Calculated properties

Within ωB97M-V/SMD//B3LYP-D4, the aqueous cleavage of the Si-Si bond of SiH3-SiH3 (a cluster model of silicon) by F⁻ (6 further explicit waters, etchant at 1 mol/L, associative path) (remark: this method missed its lab check; no saddle was found, so a constrained structure stands in for it) is found to have a Gibbs free energy of TS2 (Si–Si bond cleavage) relative to the separated reactants at 25 °C of 80.4 kJ/mol and a TS3 free energy referenced to the free reactants (Si-O bond making, 25 °C) of 78.6 kJ/mol.